DFT results

## Al_Hf–V_O pair at the 180° domain wall lying in the (100) plane of the polar o-phase (Pca2₁) of HfO2, with the tetragonal pattern reversed and the polar layers in register, charge +1, defect at (0, 0, 0) and (0.25, -0.25, 0.25) of the non-polar parent's cell, 3-fold O site, one defect per 51 Å² of wall, wall moving with oxygen crossing the cation plane
LDA on r2SCAN+rVV10 geometries results
remark: not checked against measurements
barrier for the same area of wall without the defect: 0.124 eV

## Y_Hf–V_O pair at the 180° domain wall lying in the (010) plane of the polar o-phase (Pca2₁) of Hf0.5Zr0.5O2, wall: locally Pbca with tetragonal pattern reversed and polar layers in register, cation order: alternating planes along c, charge: +1, defect positions: (0, 0, 0) and (0.25, -0.25, 0.25) in nonpolar parent cell, site: O (CN 3), wall area per complex: 53 Å², wall motion: O crosses cation plane
LDA on r2SCAN+rVV10 geometries results
remark: not checked against measurements
barrier for the same area of wall without the defect: 0.766 eV